crystal & space group & case & theory & mean atomic volume [Å3/atom] \\
\hline
Ti2WNbRu4 & P4/mmm & - & HSE06 & 14.7 \\
YNiCu & P-6m2 & - & HISS & 17.8 \\
FePt2Ni & P4/mmm & -0.5% biaxial strain in the (001) plane & EAM (force field) & 12.7 \\
Pb3Zn2Te5 & I-4m2 & - & HSE06 & 39.2 \\
Y2Pt3AuAl2 & P3m1 & - & PET-OMat-S (machine-learned potential) & 19.3 \\
Cd2HgZn2S5 & R3m & - & HISS & 22.9 \\
CdZn2HgSTe3 & Amm2 & - & HISS & 29.0 \\
MgZr3Au2NiAl2 & Amm2 & - & PBEsol & 17.8 \\
TiTa2Mo & P4/mmm & - & r2SCAN & 17.1 \\
V2WMo & Fm-3m & at 3 GPa & HSE06 & 14.0 \\
LuHAt2 & P6_3/mmc & - & PET-MAD-S 1.6+D3(BJ) (machine-learned potential) & 26.8 \\
chalcopyrite ZnSnN2 & I-42d & +0.5% biaxial strain in the (001) plane & r2SCAN+D3(BJ) & 13.4 \\